DFT results

Within DFT (PBEsol), ZrTi₃O₈ (C222, No. 21) (+2.4% shear strain between [100] and [010]) (remark: doubtful: the cells may differ in a second way, such as a distortion that only some of them made, so their differences needn't come from the stated change) is found to have a theoretical Eg^dir of 2.212 eV.